{"formula": "gas-phase abstraction Rh(EtCp)(chd) + CH3 → Rh(cyclo[C(CHCH3)CHCHCHCH])(chd) + CH4", "case": "chd: 1,3-cyclohexadiene", "xc": "ωB97X-D3(BJ)", "C-H distance (reacting bond in the first reactant) [Å]": 1.10, "C-H Mayer bond order (reacting bond in the first reactant)": 0.94, "Hirshfeld charge on the Rh in the first reactant [e]": 0.33, "Hirshfeld charge on the C at the reaction site in the first reactant [e]": -0.07}
{"formula": "amorphous In-Ga-Zn oxide (In:Ga:Zn = 1:3:6)", "case": "O atom (bonded to 1 In and 3 Zn at 1.92 to 2.13 Å), defect-free, quenched sample 5", "xc": "r²SCAN with semicore states", "remark": "such values missed their lab check; a learned potential made the glass", "quadrupole coupling C_Q of ¹⁷O [MHz]": -1.84}
{"formula": "pristine Ru(0001) slab", "case": "band of the skeletal bend at CH bonded to two C and Ru (the lower in wavenumber of 2 such; one mode per cell) at the reacting site before the step C5H5* → C5H4* + H* (earlier: Cp is adsorbed alone), 1.0 nm² supercell", "xc": "rev-vdW-DF2", "remark": "not checked against measurements", "infrared intensity (per cell, field normal to the surface) [km/mol]": 0.0}
{"formula": "Cl-covered CoSi2(111), Si-Co-Si trilayer terminated (12.8 Cl per nm², starting from the bare surface)", "case": "removal of one surface atom as CoCl3(g), surface unit cell of 1.10 nm²", "xc": "r²SCAN+rVV10", "remark": "not checked against measurements; a rebuilt layer, which a real surface needn't reach; an upper bound", "removal energy (at the easiest site found, with any ligands taken from the surface) [eV]": 5.18}
{"formula": "clean beta-phase Si3N4(0001) substrate after SiF4 adsorption", "case": "adsorbed as the whole molecule, 0.67 per square nanometre", "xc": "r²SCAN+rVV10", "remark": "partly dissociated, with a bond stretched by over 18%; the surface is metastable, as it has a lower form; at best metastable, as a reacted form is lower in r2SCAN+rVV10", "shortest bond from adsorbate Si to surface N [Å]": 1.82, "shortest bond from adsorbate F to surface Si [Å]": 1.74, "largest change in Si-F bond length on adsorption [Å]": 0.312}
{"formula": "the reaction N2H4* → NH2NH* + H* on Ir(111) precovered with 1.9 (EtCp) per nm²", "case": "1.61 nm² cell", "xc": "RPBE//rev-vdW-DF2", "remark": "not checked against measurements", "reaction energy (each species adsorbed separately) [eV]": -0.25}
{"formula": "reaction Ni(dmap)2* → Ni(dmap)* + dmap* on Ni/Si-terminated NiSi(111) precovered with 3.9 CH3 per nm²", "case": "1.54 nm² cell, dmap: 1-dimethylamino-2-propoxide", "xc": "RPBE//rev-vdW-DF2", "remark": "the barrier may be far too high, as the path may not begin at the reactant's lowest pose; the saddle has no imaginary mode on a rigid slab; the layer rearranges into a higher form than its reference, and a lower one may exist; the clean surface was searched harder than the layer; DFT didn't follow the whole path", "energy of the transition state less that on the clean surface, both relative to the gas [eV]": 4.66}
{"formula": "4H-SiC", "sg": "P63mc", "case": "C on Si's site next to vanadium (V, which isn't a vacancy) on Si's site, 4H polytype, charge -1, C1 symmetry, local vibrational mode: the 2nd highest of 5 found about its light atoms, mostly of atoms other than the defect's C, in a phonon gap", "xc": "r2SCAN", "remark": "the defect has a further local mode, which wasn't calculated", "share of the mode's kinetic energy (on a C 1.67 Å from the defect's C)": 0.31, "share of the mode's kinetic energy (on a C 1.70 Å from the defect's C)": 0.11, "share of the mode's kinetic energy (on a C 1.69 Å from the defect's C)": 0.09, "share of the mode's kinetic energy (on the defect's C)": 0.04, "share of the mode's kinetic energy (on a nearby C)": 0.03}
{"formula": "NiF2(110) slab", "case": "reaction Ni* + F* + HI(g) → NiI* + HF(g) at a top Ni atom (originally bonded to 5 F), surface unit cell of 1.20 nm²", "xc": "rev-vdW-DF2//r²SCAN+rVV10", "remark": "not checked against measurements", "reaction energy of the ligand's uptake [eV]": -0.62}
{"formula": "C", "sg": "Fd-3m", "case": "oxygen–beryllium defect pair (O_C–Be_C), charge +1, spin 1/2, about Cs symmetry, nucleus: C with 4 C at 1.53 to 1.56 Å, 2.42 Å from the atom with the most spin, mean of 2 alike", "xc": "PBEsol on HSE06 geometries", "isotropic ¹³C hyperfine coupling a [MHz]": 10.7, "axial ¹³C hyperfine coupling b (A∥ = a + 2b) [MHz]": 4.25, "net spin on the atom (in its Voronoi cell) [electrons]": 0.030}
{"formula": "MoS2", "case": "S knock-on, 2H, bonded to 3 Mo, 150-atom periodic cell, 0 K, lattice optimised with r2SCAN+rVV10, four-index PKA direction [-0.18 -0.82 1 0.12], 50° from the closest bond, path 0.8 Å from the Mo atom lying 3.9 Å ahead, ER = 24.8 eV (single run)", "xc": "RPBE on r²SCAN geometries", "remark": "not checked against measurements", "potential energy over the perfect crystal's (at the trajectory's highest frame) [eV]": 19.76}
{"formula": "bare amorphous Al2O3", "case": "C atom (in CH3; bonded to 3 H, and to Al of the surface) of reacted GaMe3 (split into C2H6Ga (on O) and CH3 (on Al)), coverage 0.90 per nm²", "xc": "PBEsol ΔSCF on r²SCAN+rVV10 geometries", "remark": "its lab check passed, but had no case like this; one small patch, and a learned potential made the glass; other products may be lower", "core-level C 1s binding energy (from the vacuum level of the adsorbate-free surface, calibrated to one measured line) [eV]": 288.89}
{"formula": "amorphous SiO2 with 4.1 OH per nm²", "case": "band of the antisymmetric deformation of CH3 bonded to C (mixed with the scissor of CH2 bonded to two C; 2 modes per cell) at the reacting site before the step O-H* + O-Si(nPr)Cl2* → (O)2Si(nPr)Cl* + HCl (earlier: Si(nPr)Cl3 binds at O-H and loses Cl as HCl), 1.5 nm² cell", "xc": "r²SCAN+rVV10", "remark": "such values missed their lab check in r2SCAN+rVV10; one small patch, and a learned potential made the glass", "harmonic wavenumber of the band's lowest mode [cm-1]": 1481, "harmonic wavenumber of the band's highest mode [cm-1]": 1490}
{"formula": "amorphous In-Ga oxide (In:Ga = 1:5)", "case": "Ga atom (bonded to 5 O; 3.51 Å from the defect) at an O vacancy (charge 0; the missing O was bonded to 4 Ga; nearest metals Ga at 1.5 Å, Ga at 2.0 Å, Ga at 2.3 Å, Ga at 2.4 Å and Ga at 3.3 Å)", "xc": "r2SCAN", "remark": "not checked against measurements; a learned potential made the glass; with the core hole its sign may differ", "initial-state Ga 1s binding-energy shift (relative to its element's mean in the defect-free film) [eV]": -0.39, "initial-state Ga 1s binding-energy shift (relative to the same atom without the defect) [eV]": -0.15}
{"formula": "IrO2", "sg": "P4_2/mnm", "case": "vacancy-assisted platinum migration, substituting for Ir, as a complex with a vacant Ir site", "xc": "r2SCAN", "remark": "not checked against measurements; a structure wasn't relaxed in its final electronic state", "solute-vacancy binding energy (positive if they attract) [eV]": 0.06}
{"formula": "pristine cobalt (0001) substrate", "case": "W atom (bonded to 6 F, and to Co of the surface) of intact adsorbed WF6, surface concentration Γ = 1.19 nm⁻²", "xc": "RPBE ΔSCF on r²SCAN+rVV10 geometries", "remark": "its lab check passed, but had no case like this; partly dissociated, with a bond stretched by over 18%; its calibration, in a metal, may not carry over; about the mean of a spin-split line; less sure for a transition metal in a compound", "core-level W 4f7/2 binding energy (from the Fermi level, calibrated to one measured line) [eV]": 33.90}
{"formula": "Cl loss from SiHCl3* to give SiHCl2* and Cl* on the Si-terminated (10-12) facet of TaSi2 already carrying 6.5 I adatoms per nm²", "case": "1.53 nm² surface supercell", "xc": "RPBE//rev-vdW-DF2", "remark": "the surface itself rearranges; the layer rearranges into a higher form than its reference, and a lower one may exist; the search may have missed a lower arrangement of the layer", "energy of the transition state relative to the gas-phase reactant [eV]": 4.05}
{"formula": "amorphous In-Zn oxide (In:Zn = 1:2)", "case": "O atom (bonded to 1 In and 3 Zn; 3.69 Å from the defect) at interstitial H (charge +1; as a hydroxyl; nearest metals Zn at 2.2 Å, Zn at 2.5 Å, In at 2.6 Å, In at 2.6 Å and In at 2.8 Å)", "xc": "r2SCAN", "remark": "not checked against measurements; a learned potential made the glass; without the cell's charged background, about 0.2 eV higher per unit of positive charge; with the core hole its sign may differ", "initial-state O 1s binding-energy shift (relative to its element's mean in the defect-free film) [eV]": 0.11, "initial-state O 1s binding-energy shift (relative to the same atom without the defect) [eV]": 0.13}
{"formula": "the gas-phase dissociative ionization e⁻ + Pd(OH)(dmap) → Pd(dmap)⁺ + OH + 2 e⁻", "case": "dmap: 1-dimethylamino-2-propoxo", "xc": "r²SCAN-D4//ωB97X-D3(BJ)", "remark": "not checked against measurements", "thermochemical threshold energy at 0 K [eV]": 9.64}
{"formula": "amorphous Ga-Zn oxide (Ga:Zn = 1:5)", "case": "O atom (neighbours Zn at 1.94 Å (which has 4 O), Zn at 1.95 Å (4 O), Zn at 1.97 Å (4 O), Zn at 2.09 Å (4 O); 2.63 Å from the defect) at interstitial H (charge -1; as H on metal; nearest metals Zn at 1.8 Å, Zn at 1.8 Å, Zn at 2.6 Å, Zn at 2.8 Å and Zn at 2.8 Å)", "xc": "LAK ΔSCF on r²SCAN geometries", "remark": "not checked against measurements; a learned potential made the glass; usually not the lowest form at this charge; without the cell's charged background, about 0.2 eV higher per unit of positive charge", "core-level O 1s binding-energy shift (relative to its element's mean in the defect-free film) [eV]": -0.82}
{"formula": "an O vacancy in amorphous InGaZnO4 (cooled at 270 K/ps)", "case": "mean over sites", "xc": "HSE06 (relaxed in HSE06) + transition-state theory with r²SCAN prefactors", "remark": "a learned potential made the glass; not checked against measurements; leaves out hops that are too fast for the theory, which lowers the mean", "log10 of the lowest-barrier hop's rate per second (charge +2, the vacancy moves, at 100 °C)": 3.9, "log10 of the lowest-barrier hop's rate per second (charge +2, the vacancy moves, at 250 °C)": 6.4}
{"formula": "adsorbate-free Ge(100) with tilted dimers in a p(2×2) arrangement", "case": "band of the umbrella of CH3 bonded to N (2 modes per cell) at the reacting site after the step SiMe3(NMe2) → SiMe3* + NMe2*, 1.3 nm² supercell", "xc": "PBEsol", "remark": "the product may have lower forms", "harmonic wavenumber (intensity-weighted mean) [cm-1]": 1368}
{"formula": "wurtzite BeO", "sg": "P63mc", "case": "Ce on Be's site", "xc": "HSE06", "remark": "not checked against measurements", "highest stable charge [e]": 2, "lowest stable charge [e]": -3}
{"formula": "cubic Sc2O3", "case": "nitrogen interstitial, chemical potentials referenced to the elemental phases", "xc": "r²SCAN with HSE06 band edges", "remark": "a lower state may be missing; not checked against measurements", "formation energy with Fermi level in mid gap [eV]": 4.31, "most stable charge with Fermi level in mid gap [e]": -1}
{"formula": "bare GaN(10-10)", "case": "ordered monolayer of the thiol C6HF5S (R-SH → RS* + H*, R = pentafluorophenyl, H* on a surface anion), 3.04 molecules per nm², 1 per cell", "xc": "rev-vdW-DF2", "remark": "this kind of calculation missed its lab check; such tilts were far too large", "tilt of the tails from the surface normal [degrees]": 67}
{"formula": "anatase (TiO2)", "case": "nitrogen–nitrogen defect pair (N_O–N_O), charge -1, spin 1/2, about C1 symmetry, nucleus: Ti with 5 O at 1.92 to 2.00 Å and 1 N at 1.97 Å, 1.97 Å from the atom with the most spin", "xc": "PBEsol on HSE06 geometries", "remark": "this charge is never the stable one; the sign means little, as η is near 1", "quadrupole coupling eQVzz/h of ⁴⁷Ti [MHz]": -14.6}
{"formula": "ZrSiO4", "sg": "I4_1/amd", "case": "hydrogen–yttrium defect pair (H_i–Y_Zr), defect charge of 0", "xc": "r2SCAN", "remark": "such values missed their lab check", "initial-state O 1s binding-energy shift from the perfect crystal (one atom 3.6 Å from the defect's centre) [eV]": 0.04, "initial-state O 1s binding-energy shift from the perfect crystal (one atom 3.7 Å from the defect's centre) [eV]": -0.31}
{"formula": "MgO", "sg": "Fm-3m", "case": "N on O's site next to N on O's site, charge +1, spin 1/2, about D2h symmetry, nucleus: O with 6 Mg at 1.95 to 2.14 Å, 3.16 Å from the atom with the most spin, mean of 4 alike", "xc": "r²SCAN on HSE06 geometries", "remark": "this charge is never the stable one; in a test radical the isotropic part was over 25% off the all-electron value", "isotropic ¹⁷O hyperfine coupling a [MHz]": 0.89, "axial ¹⁷O hyperfine coupling b (A∥ = a + 2b) [MHz]": -0.12}
{"formula": "the aqueous reaction H2O + H10Si5 (SMILES [SiH2]1[SiH2][SiH2][SiH2][SiH2]1) → SiH2(OH)(SiH2SiH2SiH2SiH3)", "case": "undissociated molecules at 1 mol/L in pure water, no explicit solvent", "xc": "DLPNO-CCSD(T)/CBS//B3LYP-D4 plus ωB97M-V/SMD solvation", "remark": "checked against only a few measurements", "Gibbs energy of reaction at 25 °C [kJ/mol]": -44.7}
{"formula": "2H-phase MoTe2 (P63/mmc) with 12.5% substitution of V for Mo (dopant density 1.6×10²¹ cm⁻³)", "case": "ordered uncharged dopants in a bulk layered crystal, r2SCAN+rVV10-optimized lattice of the undoped material, spin-orbit effects ignored", "xc": "LAK on r²SCAN+rVV10 geometries", "remark": "not checked against measurements; its carriers are neither clearly free nor bound; the valence band edge is ill-defined", "mean energy of the majority-spin V d level in the conduction band (above the valence band edge) [eV]": 1.25, "bottom of the majority-spin V d level in the conduction band (above the valence band edge) [eV]": 0.90, "top of the majority-spin V d level in the conduction band (above the valence band edge) [eV]": 1.85, "filling of the majority-spin V d level in the conduction band [%]": 0.0, "share on V of the majority-spin V d level in the conduction band [%]": 36}
{"formula": "Nd-doped polar orthorhombic ZrO2 (Pca2₁) with Nd on 6.25% of cation sites and charge-compensating vacancies on 1.56% of O sites", "case": "(001) film, εxx = εyy = -2%, single SQS cell (Zr30Nd2O63)", "xc": "r²SCAN+rVV10", "volume per cation site [Å³]": 33.55, "mean polar displacement of the anions from their fluorite sites [Å]": 0.291, "mean in-plane stress (positive if tensile) [GPa]": -9.0}
{"formula": "gas-phase reaction Hf(OH)I3 + H2O → Hf(OH)2I2 + HI", "xc": "ωB97M-V//ωB97X-D3(BJ)", "remark": "this method missed its lab check on transition metals' reaction enthalpies", "reaction enthalpy at 298 K [kJ/mol]": -3.5, "Gibbs energy of reaction at 100 °C and 1 bar [kJ/mol]": -8.6, "Gibbs energy of reaction at 200 °C and 1 bar [kJ/mol]": -10.7, "Gibbs energy of reaction at 300 °C and 1 bar [kJ/mol]": -13.1, "Gibbs energy of reaction at 400 °C and 1 bar [kJ/mol]": -15.8}